DFT results

| Compound | Space group | Case | Theory | Remark | Result |
|---|---|---|---|---|---|
| rhombohedral Ni<sub>6</sub>Ga<sub>8</sub>Al | R-3, No. 148 | - | MACE-MPA-0 (machine-learned potential) | - | lowest optical phonon at the zone centre (negative if imaginary) 79.73 cm⁻¹ |
| Sr2CaNAs | Imma | - | HSE06 | - | lattice constant a 7.167 Å; lattice constant b 9.453 Å; lattice constant c 7.250 Å |
| Cr3B2 | P4/mbm | (101) surface, 7.6 Å film | r²SCAN | doubtful: it includes the strain energy of another functional's geometry | surface energy 3.8 J/m² |
| BaMnZnF6 | P312 | neutral F vacancy, 27-atom cell | PBEsol | - | net spin moment of the cell 14 μB; largest spin moment on one atom 4.441 μB |
| orthorhombic PtSi | Pnma, No. 62 | In<sub>Pt</sub>, 1 out of 16 | HSE06 | - | density of states within about 0.4 eV of the Fermi level 0.208 states/eV per atom |
| CdSnZn2Te4 | I-4 | - | HSE06 | - | computed band gap 0.9 eV |
| monoclinic Bi<sub>2</sub>In<sub>2</sub>Sb<sub>2</sub>Se<sub>9</sub> | C2/m, No. 12 | - | r2SCAN+D3(BJ) | - | formation energy -0.5 eV per atom |
| tetragonal LaAu<sub>3</sub>In<sub>4</sub> | P4/mmm, No. 123 | Pt<sub>Au</sub> (5-fold site), 1 out of 12 | MS1 | - | density of states within about 0.4 eV of the Fermi level 0.414 states/eV per atom |